DFT results

rutile MgF2 [P4_2/mnm] (ε_biax = -0.5% in the (001) plane) was studied in HSE06@PBE, where its calculated band gap equals 9.38 eV. Experiment gives unstrained MgF2 (P42/mnm) a band gap of 12.0 eV.
Within PBEsol, orthorhombic lithium lanthanum vanadium arsenide LiLaVAs2 [Pmmm] ((100) in-plane biaxial strain of +3.6%, no out-of-plane cell relaxation) (remark: doubtful) is found to have an energy relative to the unstrained cell of 21.98 meV/atom.
Within PBEsol, CaZnW2O8 [P2] (remark: doubtful) is found to have a mean electron effective mass of 2.96 m_e.
Within PBEsol, Mg3Sb2P4 [P-43m] (remark: without LO-TO splitting) is found to have a highest zone-center phonon frequency of 310 cm-1.
Within GW (G0W0@PBEsol), monoclinic copper indium gallium oxide Cu2InGaO4 [P2/m] is found to have a calculated band gap of 1.68 eV.
Within LDA, rhombohedral cadmium tin fluoride CdSnF4 [R-3m] (remark: doubtful; without LO-TO splitting) is found to have a highest zone-center phonon frequency of 336 cm-1.
Within PBEsol, CdSiCSe [P3m1] is found to have a density of states within about 0.2 eV of the Fermi level of 0.327 states/eV per atom and a mean Fermi velocity of 3.110 10⁵ m/s.
Within PET-MAD-S 1.6 (machine-learned potential), MgZnO2 [Pmn21] is found to have a bulk modulus of 122 GPa.